Calculated properties

RPBE-D3//r2SCAN+rVV10 gives acetylacetone (enol) adsorbed on fluorinated monoclinic HfO2(-111), with 18.3 F per nm² (intact molecule, surface coverage 0.76 nm^-2) (remark: not checked against measurements; the surface is metastable, as it has a lower form; a bond of the surface opens) an E_ads (negative for stable adsorption) of -1.48 eV. r2SCAN+rVV10 gives BH₃ on H-precovered Ru(0001) at one monolayer, H in fcc hollows (intact molecule, surface coverage 0.99 nm^-2) (remark: not checked against measurements; counts from the monomer, though the vapour can be largely dimers; a bond of the surface opens) an E_ads (negative for stable adsorption) of -1.66 eV. rev-vdW-DF2//r2SCAN+rVV10 gives HfCp2Cl2 adsorbed on Si(100)-(2×1), with one Cl on each dimer atom (intact molecule, surface coverage 0.85 nm^-2) (remark: not checked against measurements) an E_ads (negative for stable adsorption) of -0.50 eV. r2SCAN+rVV10 gives Mo(C₆H₆)₂ precursor or reactant on a dried a-SiO₂ film surface with strained, exposed Si and 1.4 free OH/nm² (intact molecule, surface coverage 0.69 nm^-2) (remark: this method missed its lab check; one small patch, and a learned potential made the glass; the surface is metastable, as it has a lower form) an E_ads (negative for stable adsorption) of -0.97 eV.